{"formula": "ScTaC2", "sg": "R-3m", "xc": "PBEsol", "remark": "without LO-TO splitting", "highest phonon wavenumber at q = 0 (without LO–TO splitting) [cm-1]": 716}
{"formula": "ZnCdO₂ (zinc cadmium oxide)", "sg": "P4/mmm, no. 123", "xc": "PBE+D3(BJ)", "remark": "doubtful: it includes the strain energy of another functional's geometry", "excess enthalpy over a mechanical mixture of Fm3̄m CdO and Fm3̄m ZnO [meV per atom]": 106.7}
{"formula": "SnSiO₄", "sg": "Cmmm, no. 65", "case": "(010) slab, 6.5 Å film", "xc": "PBE", "electron affinity (EA) [eV]": 5.93}
{"formula": "TaNbV₂O₁₀ (tantalum niobium vanadium oxide)", "sg": "P1, no. 1", "xc": "PBEsol", "compression modulus [GPa]": 142}
{"formula": "WMoS4", "sg": "P-6m2", "case": "neutral Mo vacancy, 24-atom cell", "xc": "LDA", "remark": "doubtful: the moment doesn't fit the electron count, so bands are partly filled on this k-mesh", "M_tot per cell [Bohr magnetons]": 1.825, "maximum local spin moment [Bohr magnetons]": 0.244}
{"formula": "Sb₂SeTe₂", "case": "sheet", "xc": "r²SCAN", "remark": "doubtful", "electron affinity (EA) [eV]": 4.60}
{"formula": "MoAu", "sg": "R-3m", "xc": "revPBE", "remark": "doubtful: it includes the strain energy of another functional's geometry", "mixing energy relative to Mo and Au in the Im3̄m structure [meV per atom]": 601.1}
{"formula": "Hg₄Te₃Se", "sg": "P4̄3m, no. 215", "xc": "r²SCAN", "lattice constant a [Å]": 6.483}
{"formula": "GaAl5N6", "sg": "R3", "xc": "LDA", "computed widest gap in the density of states around E_F [eV]": 3.744, "computed E_LUMO − E_HOMO [eV]": 3.744}
{"formula": "3C-GeC", "xc": "GFN1-xTB (tight binding)", "compression modulus [GPa]": 159}
{"formula": "Zn₂SSe", "sg": "P4̄m2, no. 115", "xc": "HSE06@PBE", "computed widest gap in the density of states around E_F [eV]": 2.508, "computed E_LUMO − E_HOMO [eV]": 2.508}
{"formula": "Co-Ni-Cu compound Co₂NiCu", "sg": "Pmm2, no. 25", "xc": "PW91", "density of states within about 0.4 eV of the Fermi energy [states/eV per atom]": 1.102, "spin polarization P close to the Fermi level [%]": -67.57, "maximum local spin moment [Bohr magnetons]": 1.671}